DD-RSH-CAM predicts that K at the Zn position in cubic S3 Se1 Zn4 (space group P-43m) (an ordered alloy) has a nearest-neighbour distance d_NN of K (neighbour: S), charge +1 of 2.74 angstrom, a K displacement from the ideal lattice site, charge state +1 of 1.67 angstrom, a nearest-neighbour distance d_NN of K (neighbour: S), charge 0 of 2.78 angstrom, a K displacement from the ideal lattice site, charge state 0 of 0.40 angstrom, a nearest-neighbour distance d_NN of K (neighbour: S), charge -1 of 2.74 angstrom and a K displacement from the ideal lattice site, charge state -1 of 0.33 angstrom.